When the etch reaction MgF2(s) + 2 CH3CN(g) → MgF2(CH3CN)2(g) of solid MgF$_{2}$ [P42/mnm] is calculated with rev-vdW-DF2//r2SCAN+rVV10 (remark: only r2SCAN+rVV10 has a lab check's verdict), the ΔE$_{overall}$ per atom removed is 2.16 eV.
When the reaction Al* + 3 F* + HBr(g) → Al vacancy + AlF2Br(g) + HF(g) at a top Al atom (originally bonded to 6 F) on six-coordinate site of α-AlF$_{3}$(01$\bar{1}$2) (in-plane supercell area: 1.92 nm2) is calculated with HSE06-D3(BJ)//r2SCAN+rVV10 (remark: r2SCAN+rVV10 missed its lab check on which materials etch), the ΔE$_{overall}$ per atom removed is 5.44 eV.
When the etch reaction LaCl3(s) + 2 N2H4(g) → LaCl3(N2H4)2(g) of solid LaCl$_{3}$ [P63/m] is calculated with RPBE//r2SCAN+rVV10 (remark: only r2SCAN+rVV10 has a lab check's verdict), the ΔE$_{overall}$ per atom removed is -0.15 eV.
We ran HSE06-D3(BJ)//r2SCAN+rVV10 on the etch reaction CoF2(s) + 2 CH4(g) → Co(CH3)2(g) + 2 HF(g) of solid CoF$_{2}$ [P42/mnm] (remark: only r2SCAN+rVV10 has a lab check's verdict) and found that its ΔE$_{overall}$ per atom removed is 5.93 eV.
When the reaction Ni* + 2 F* + 2 SiI4(g) → Ni vacancy + NiI2(g) + 2 SiFI3(g) at a top Ni atom (originally bonded to 5 F) on NiF2(110) (1.20 nm² cell) is calculated with RPBE//r2SCAN+rVV10 (remark: r2SCAN+rVV10 missed its lab check on which materials etch), the ΔE$_{overall}$ per atom removed is 0.07 eV.
We ran HSE06-D3(BJ)//r2SCAN+rVV10 on the etch reaction 1/2 Al2O3(s) + 3 HCl(g) + 2 CH3CN(g) → AlCl3(CH3CN)2(g) + 1.5 H2O(g) of bulk Al2O3 [R-3c] (remark: only r2SCAN+rVV10 has a lab check's verdict) and found that its ΔE$_{overall}$ per atom removed is -0.13 eV.
We ran RPBE//r2SCAN+rVV10 on the reaction Ag* + Cl* + HI(g) → Ag vacancy + AgI(g) + HCl(g) at a top Ag atom (originally bonded to 4 Cl) on AgCl (100) surface (in-plane supercell area: 1.81 nm2) (remark: r2SCAN+rVV10 missed its lab check on which materials etch; the whole slab distorted, so it may not be the real surface) and found that its ΔE$_{overall}$ per atom removed is 0.38 eV.
When the reaction Zr* + 4 F* + H2O(g) → Zr vacancy + ZrF3(OH)(g) + HF(g) at a top Zr atom (originally bonded to 6 F) on β-ZrF$_{4}$(100) surface (in-plane supercell area: 1.54 nm2) is calculated with rev-vdW-DF2//r2SCAN+rVV10 (remark: r2SCAN+rVV10 missed its lab check on which materials etch), the ΔE$_{overall}$ per atom removed is 3.07 eV.